Compound; System; Method; d_Cl-La (new bond, product) [Å]
(0001) LaF3; ligand transfer F* + ZrCl4 → Cl* + ZrFCl3, which hands Cl to a top La atom (originally bonded to 9 F), 1.33 nm² surface cell; r²SCAN+rVV10; 2.92